Calculated properties

crystal & system & method & remark & transition level above valence band of amorphous InGaZnO4 (0/-1) [eV] \\
\hline
an O vacancy with added N near the interface of amorphous Al2O3 on amorphous InGaZnO4 & 1.4 Å into the amorphous Al2O3 from interface 2 & DFT (r2SCAN) & one site in one model; the glass itself may hold the carrier; the same calculation in HSE06 missed its lab check & 1.34 \\
interstitial O near the a-SiO2/a-InGaZnO4 interface & 0.4 Å into the amorphous InGaZnO4 from interface 2, bonded to 1 O + 1 Si at charge +1, bonded to 1 Si + 1 Zn at charge -2 & TASK & one site in one model; a metastable level in HSE06; the glass itself may hold the carrier; the defect moves or rebonds away from this site; the same calculation in HSE06 missed its lab check & 0.69 \\